First-principles data

Crystal & Method & G [GPa] & Tensile modulus [GPa] & measured \\
\hline
orthorhombic Ag3Sn & DFT (r2SCAN) & 26 & 72 & Young's modulus = 99 GPa (296 K) \\